[DFT (r2SCAN)] LaPtGa₃ [I4̄m2, no. 119]: volume = 19.6 Å3/atom
[hybrid DFT (HSE06)] ZrTaO₄ [P2₁/c, no. 14]: volume = 12.3 Å3/atom